TiZr2S6, free-standing 2D crystal, +2.4% in-plane uniaxial strain perpendicular to the shortest lattice vector, other dimensions fixed
functional: DFT-PBE
conduction band minimum below the vacuum level: 5.54 eV

cadmium(II) bromide (CdBr2), free-standing 2D crystal
functional: DFT-PBEsol
conduction band minimum below the vacuum level: 3.85 eV

gallium(II) selenide (GaSe), free-standing 2D crystal
functional: DFT-PBE
conduction band minimum below the vacuum level: 4.03 eV

indium monotelluride (InTe), free-standing 2D crystal
functional: LAK
conduction band minimum below the vacuum level: 3.95 eV

SbGaSe2Te, free-standing 2D crystal
functional: WC
remark: doubtful
conduction band minimum below the vacuum level: 4.38 eV

InScSTe2, free-standing 2D crystal, under an in-plane biaxial strain of -2%
functional: DFT (LDA)
remark: doubtful
conduction band minimum below the vacuum level: 4.73 eV

arsenic tritelluride (As2Te3), free-standing 2D crystal
functional: DFT-PBEsol
conduction band minimum below the vacuum level: 4.14 eV

GeS, sheet
functional: LAK
remark: doubtful: it relaxed to a cell whose proportions differ from the given one's by over 8%
conduction band minimum below the vacuum level: 3.20 eV

BiSbTe3, sheet, +4.5% biaxial strain in its plane
functional: DFT-HSE06
remark: doubtful
conduction band minimum below the vacuum level: 4.97 eV

ZrSnS4, free-standing 2D crystal
functional: WC
conduction band minimum below the vacuum level: 6.30 eV

ordered MoTe1.5S0.5, free-standing 2D crystal, under an in-plane biaxial strain of +1.2%
functional: DFT-r2SCAN
remark: doubtful
conduction band minimum below the vacuum level: 3.90 eV

Sn2BiNbO6, free-standing 2D crystal, under an in-plane biaxial strain of +0.8%
functional: DFT-r2SCAN
conduction band minimum below the vacuum level: 2.79 eV

BePTe3, free-standing 2D crystal
functional: DFT-PBE
conduction band minimum below the vacuum level: 4.45 eV

InS, sheet
functional: HSE06@PBE
conduction band minimum below the vacuum level: 4.40 eV

GST124 (GeSb2Te4), free-standing 2D crystal, +1% uniaxial strain along the shortest lattice vector
functional: PBEsol+SOC
conduction band minimum below the vacuum level: 4.52 eV

hafnium disulphide (HfS2), free-standing 2D crystal, +4% uniaxial strain along the shortest lattice vector
functional: DFT-PBEsol
conduction band minimum below the vacuum level: 5.12 eV

NbWReS6, free-standing 2D crystal, uniaxial ΔL/L0 = +1% along the in-plane direction orthogonal to a shortest lattice vector
functional: DFT-PBE
conduction band minimum below the vacuum level: 4.45 eV

ordered WS1.5Se0.5, free-standing 2D crystal
functional: DFT-r2SCAN
remark: doubtful
conduction band minimum below the vacuum level: 3.93 eV

MoSeTe, free-standing 2D crystal
functional: DFT-HSE06
remark: doubtful
conduction band minimum below the vacuum level: 3.39 eV

Pt4Tl2Bi3Cl3, free-standing 2D crystal
functional: RPBE
remark: doubtful
conduction band minimum below the vacuum level: 3.50 eV

gallium(II) sulfide (GaS), free-standing 2D crystal, uniaxial ΔL/L0 = +1.6% along the in-plane direction orthogonal to a shortest lattice vector
functional: DFT-PBE
conduction band minimum below the vacuum level: 3.94 eV

BiAs3Se2Te4, sheet
functional: DFT-HSE06
conduction band minimum below the vacuum level: 4.37 eV

bismuth(III) telluride (Bi2Te3), free-standing 2D crystal
functional: PBE+D3
conduction band minimum below the vacuum level: 4.47 eV

zirconium diselenide (ZrSe2), free-standing 2D crystal
functional: DFT-r2SCAN
conduction band minimum below the vacuum level: 5.11 eV